polar o-Hf0.5Zr0.5O2 with 6.25% of the cations replaced by Y and 1.56% of the O sites left vacant as compensation, (111) film, -2% biaxial strain, Hf15Zr15Y2O63 SQS cell, single domain, axis 1 = long axis, axis 3 ∥ P (fluorite reference) by r²SCAN+rVV10 (remark: not checked against measurements) -> stiffness coefficient C44 88 GPa, stiffness coefficient C55 88 GPa, stiffness coefficient C66 125 GPa
methylated amorphous SiO2 with 2.8 × 10¹⁴ Si-CH3/cm² and 1.4 × 10¹⁴ OH/cm² (SiOCH model), reaction O-H* + SiH3(NSi2H6) → O-SiH2(NSi2H6)* + H2, 1.45 nm² supercell by r²SCAN+rVV10 (remark: one patch of a glass that a learned potential made; the slab may have a lower form) -> H-H separation at the saddle point (bond formed in the reaction) 1.23 Å, dTS(Si–O) of the bond formed in the reaction 1.85 Å, dTS(O–H) of the bond cleaved in the reaction 1.08 Å, dTS(Si–H) of the bond cleaved in the reaction 1.70 Å, lower bound on the imaginary frequency of the transition state 987 1/cm
SiH3OH adsorbed on Mo(111) by rev-vdW-DF2 (remark: this method missed its lab check) -> adsorption energy ΔE_ads (exothermic negative) -1.82 eV, formation energy taking H2O(g), SiH4(g) and H2(g) as reference states -2.45 eV
adlayer of chd on Ru/Si-terminated CsCl-type RuSi(110), 1.7 nm² cell, chd: 1,3-cyclohexadiene by RPBE//rev-vdW-DF2 (remark: not checked against measurements; a forced packing, past saturation) -> mean adsorption energy per adsorbate at 2.9 per nm² (negative values mean binding) 0.58 eV
gaseous WH2Cl⁺, triplet, cation of: chlorodihydridotungsten by B2GP-PLYP-D3(BJ)//ωB97X-D3(BJ) -> electronic energy of the quintet relative to the triplet 0.27 eV
reaction Mo((CH3)3CNH)((CH3)3CN)(NH3)* → Mo((CH3)3CNH)((CH3)3CN)(NH2)* + H* on Mo/N-terminated β-Mo2N(001) by r²SCAN+rVV10//rev-vdW-DF2 (remark: this method puts whole depositions too far uphill; the program warned about an electronic state) -> ΔE_rxn (species adsorbed separately) -0.77 eV
Y–Zr pair (neutral atoms, isolated), lowest-lying state found, central collision (b = 0), energy in the centre-of-mass frame by scalar-relativistic CCSD(T) (remark: not checked against measurements) -> r_min at 1 eV 1.970 Å, r_min at 3 eV 1.861 Å, r_min at 10 eV 1.672 Å, r_min at 30 eV 1.447 Å, r_min at 100 eV 1.166 Å, r_min at 300 eV 0.911 Å
rutile GeO2 (space group P42/mnm), interstitial Si by r2SCAN -> shortest Si–O separation, defect charge +4 1.60 Å, shortest Si–O separation, defect charge +2 1.65 Å
interstitial C near SiO2 on the (0001) and (000-1) faces of 4H-SiC, 0.7 Å into the 4H-SiC from interface 2, the C face, (000-1), of 4H-SiC against SiO2, bonded to 1 C + 3 Si at charge +2, bonded to 1 C + 1 H + 2 Si at charge -2 by HISS (remark: one site in one model; the defect moves or rebonds away from this site; its depth differs with its charge; the same calculation in HSE06 missed its lab check) -> (0/-1) charge transition level above the VBM of 4H-SiC 2.80 eV
gas-phase reaction Ir(iPr-amd)(cod) + NH3 → Ir(NH2)(cod) + HiPr-amd, cod: 1,5-cyclooctadiene, iPr-amd: N,N'-diisopropylacetamidinato by r²SCAN-D4//PBE0-D3(BJ) (remark: not checked against measurements; a species has a lower, rearranged form) -> ΔH_rxn at 298 K 149.5 kJ/mol
cubic Al1 As1 (space group F-43m, no. 216), antiphase boundary on (110), electron-doped to 10×10²⁰ free carriers/cm³, after lateral sliding from ideal registry by LDA on r²SCAN geometries (remark: not checked against measurements) -> fault energy per unit area 865 mJ/m²
4H-SiC (space group P63mc), B on Si's site next to interstitial O, 4H polytype, charge 0, spin 1/2, on the hexagonal site of Si, about C1 symmetry, nucleus: Si with 4 C at 1.82 to 1.89 Å, 1.82 Å from the atom with the most spin, mean of 2 alike by DD-PBE0 on HSE06 geometries -> net spin within the atom's Voronoi cell 0.016 electrons
Sc+Ta co-substituted HfO2 with the tetragonal P42/nmc structure (cation-site fractions: 3.12% Sc, 3.12% Ta), 0 GPa, Hf30ScTaO64 quasirandom supercell, single configuration by r²SCAN+rVV10 -> average Bader charge per Sc atom 2.14 e, average Bader charge per Hf atom 2.74 e, average Bader charge per Ta atom 3.02 e, average Bader charge per O atom -1.36 e
an adatom of Al on free-standing monolayer 2H-MoTe2 by rev-vdW-DF2 (remark: a carrier spreads over the cell; not checked against measurements) -> binding energy of the free neutral atom to the sheet (positive if bound) 1.39 eV
amorphous Si3N4 surface with 4.3 NH2 and 4.3 NH groups per nm², surface Si atom (bonded to 4 N; 3.6 Å below the adsorbate-free surface's top heavy atom) beside intact adsorbed Mo(NMe2)4, θ = 0.86 nm⁻² by HSE06 ΔSCF on r²SCAN+rVV10 geometries (remark: its lab check passed, but had no case like this; one small patch, and a learned potential made the glass; the surface is metastable, as it has a lower form; partly dissociated, with a bond stretched by over 18%; a bond of the surface opens) -> EB(Si 2p3/2) (adsorbate-free surface E_vac = 0, calibrated to one experimental line) 105.44 eV, XPS chemical shift of Si 2p3/2 from the substrate component 0.17 eV
amorphous oxide with a metal composition of In:Ga:Zn = 1:1:2, In atom (neighbours O at 2.13, 2.13, 2.16, 2.17 and 2.21 Å; nearest metal Zn at 2.95 Å; 6.56 Å from the defect) at an O vacancy holding one H (charge 0; as H on metal; the missing O was bonded to 1 In and 2 Zn; nearest metals Zn at 1.8 Å, Zn at 2.2 Å, Zn at 2.8 Å, In at 3.0 Å and Zn at 3.3 Å) by LAK on r²SCAN geometries (remark: not checked against measurements; a learned potential made the glass; it may ionize in a larger cell; the isotropic part lacks core polarization; this form is never the stable one in HSE06) -> isotropic hyperfine interaction with the indium-115 nucleus 111 MHz, ¹¹⁵In hyperfine interaction along the principal axis of weakest coupling 110 MHz, principal hyperfine parameter Aii of ¹¹⁵In (second largest in magnitude) 110 MHz, ¹¹⁵In hyperfine coupling tensor principal component (largest in magnitude) 112 MHz
amorphous In-Ga-Zn oxide (In:Ga:Zn = 2:1:1), Ga atom (bonded to 5 O; to 4 O without the defect; 3.96 Å from the defect) at interstitial H (charge -1; as H on metal; nearest metals In at 1.8 Å, Zn at 1.9 Å, Zn at 1.9 Å, Zn at 2.3 Å and Ga at 3.2 Å) by HSE06 on r²SCAN geometries (remark: such values missed their lab check; a learned potential made the glass; usually not the lowest form at this charge; the sign means little, as η is near 1) -> ⁷¹Ga C_Q -19.5 MHz
stepped Rh(211) slab with one W-for-Rh substitution in its topmost atomic plane by rev-vdW-DF2 -> z(W) − z(top atoms of clean surface) -0.08 Å, W displacement from the ideal lattice site 0.09 Å, r(W–nearest Rh) 2.49 Å, Bader net atomic charge Q(W) 0.86 e, maximum host-atom displacement Δr_max 0.13 Å
gas-phase ligand exchange RhCp(CO)2 + AlCl3 → RhCl(CO)2 + AlCpCl2 by r²SCAN-D4//ωB97X-D3(BJ) (remark: not checked against measurements) -> ΔrH(298 K) 149.3 kJ/mol
bare a-HfO2, ligand transfer O* + Hacnac → O-H* + acnac* (acnac = 4-iminopent-2-en-2-olate), which hands acnac to a top Hf atom (originally bonded to 5 O), 1.19 nm² surface cell by r²SCAN+rVV10 (remark: one patch of a glass that a learned potential made) -> TS Bader partial charge on the reacting Hf atom 2.73 e, TS Bader partial charge on the reacting H atom 0.60 e, TS Bader partial charge on the reacting N atom -1.27 e
cubic Rh1 Zn1 (space group Pm-3m, no. 221) by RPBE + Boltzmann transport (remark: the same calculation in r2SCAN missed its lab check) -> intrinsic (phonon-limited) resistivity ρ at 295 K 5.62 uOhm cm, intrinsic (phonon-limited) resistivity ρ at 373 K 7.27 uOhm cm, intrinsic (phonon-limited) resistivity ρ at 673 K 13.5 uOhm cm
bare Si(100), with buckled dimers (p(2×2)), Si atom (bonded to 2 C and 2 Cl) of intact adsorbed SiMe2Cl2, coverage 0.85 per nm² by r²SCAN ΔSCF on r²SCAN+rVV10 geometries (remark: not checked against measurements; at best metastable, as a reacted form is lower) -> initial-state part of the Si 2p3/2 shift (relative to Si bonded to 2 C and 2 Cl in gaseous SiMe2Cl2) 1.23 eV
Σ99 (557)[1-10] symmetric tilt grain boundary in fcc Au by LAK + Landauer transport (remark: the same calculation in r2SCAN missed its lab check; a lower structure may exist; may depend on the cell's size; the boundary changed form in its last relaxation) -> area-normalized resistance 0.183 fΩ m², electron reflection coefficient R (mean) 13.5 %, area-normalised Landauer conductance, G/A 0.7365 ×10¹⁵ S/m²
gaseous pentamethylcyclopentadiene (C5Me5H), C atom (bonded to H and 3 C), gas phase, single molecule by r²SCAN on r²SCAN+rVV10 geometries -> Bader atomic charge q(C) in the electronic ground state -0.01 e, atoms-in-molecules (AIM) charge on C with the core vacancy present and its charge counted -1.10 e